DFT results

| Crystal | Space group | Case | Theory | Computed bandgap energy [eV] | observed |
|---|---|---|---|---|---|
| Ni8Sb | I4/mmm | (100) surface, 11.3 Å film | HSE06 | 0.00 | - |
| CoPt3Ni3(010) slab | #44 | film thickness 7.2 Å | r²SCAN | 0.00 | - |
| Au4InSnSb2(100) slab | #139 | film thickness 11.3 Å | HSE06 | 0.00 | - |
| Ca3PtAl3Sn2(10-10) slab | #189 | film thickness 18.8 Å | HSE06 | 0.00 | - |
| Ag3Zn2F8(110) slab | #12 | film thickness 11.1 Å | HSE12s | 0.19 | - |
| TiCo6Si6 | P6/mmm | - | HSE03 | 0.00 | - |
| CoNi2Al4(100) slab | #12 | film thickness 13.1 Å | WC | 0.00 | - |
| TiNiGe2 | P4/nmm | (100) surface, 7.4 Å film | HSE06 | 0.00 | - |
| Ag3Cu2(101) slab | #129 | film thickness 11.2 Å | HSE12 | 0.00 | - |
| Na2ScSbSeS3 | Pm | - | DD-r2SCANH | 2.20 | - |
| TaNb3C2(100) slab | #31 | film thickness 7.7 Å | HSE06 | 0.00 | - |
| anti-PbCl2-type rubidium telluride(010) slab | - | film thickness 5.5 Å | r2SCAN+D3(BJ)-ATM | 1.89 | bulk Rb2Te (phase not stated): band gap = 3.3 eV |